Computed values

DFT-PBEsol gives CaMnF4 [I4/mcm] a largest spin moment on one atom of 4.553 μB.

DFT-PBE predicts that rutile NbO2 has a density of states within about 0.2 eV of the Fermi level of 0.499 states/eV per atom.